Simulation summary

YBO2S [Cmc2_1, No. 36] by r2SCAN+D3(BJ) (remark: doubtful) → hole mass (harmonic mean over directions) 0.953 m_e
MgPb2Br5Cl [Cm, No. 8] by PBEsol → hole mass (harmonic mean over directions) 1.004 m_e, shear modulus (Hill average) 8.57 GPa, Young's modulus (Hill average) 21.96 GPa, Poisson's ratio (Hill average) 0.282, longitudinal speed of sound in a polycrystal 2.302 km/s
ZnSc2ZrN4 [I-4, No. 82] by WC → hole mass (harmonic mean over directions) 1.929 m_e
CsNaSn2O3 [C2, No. 5] by TM → hole mass (harmonic mean over directions) 0.746 m_e
AgSbF6 [R-3] by HISS (remark: doubtful) → hole mass (harmonic mean over directions) 3.369 m_e
BaCuAuF6 [C2, No. 5] by PBEsol (remark: doubtful: the gap is so narrow that the bands may be inverted) → hole mass (harmonic mean over directions) 1.135 m_e
Ca2AuN [R3m, No. 160] by WC → hole mass (harmonic mean over directions) 2.218 m_e
CdMnS2 [Pmm2, No. 25] by r2SCAN+rVV10 (remark: not the ground state) → hole mass (harmonic mean over directions) 0.421 m_e, largest spin moment on one atom 4.432 μB
SrZn2P2 [P-3m1, No. 164] by rev-vdW-DF2 → hole mass (harmonic mean over directions) 0.195 m_e
Cu8SeO3 [F-43m, No. 216] by r2SCAN → hole mass (harmonic mean over directions) 0.497 m_e, highest zone-centre vibration of the computed cell 716.8 cm⁻¹
Pt2SnSiS2 [P2_1, No. 4] by r2SCAN → hole mass (harmonic mean over directions) 0.376 m_e, highest zone-centre vibration of the computed cell 388.9 cm⁻¹, energy of mixing from PtSiS and PtSnS in the Pca21 structure 45.03 meV/atom
Sc2InAuO6 [P-1, No. 2] by SOGGA11 (remark: doubtful) → hole mass (harmonic mean over directions) 3.478 m_e
KLiZnTe2 [P3m1, No. 156] by MVS → hole mass (harmonic mean over directions) 0.607 m_e
InGa4AlP6 [P3m1, No. 156] by r2SCAN → hole mass (harmonic mean over directions) 0.360 m_e
CsLiS [R-3m, No. 166] by r2SCAN (remark: doubtful) → hole mass (harmonic mean over directions) 2.310 m_e
BaSrPCl [R3m, No. 160] by GLLB-SC (remark: doubtful) → hole mass (harmonic mean over directions) 1.256 m_e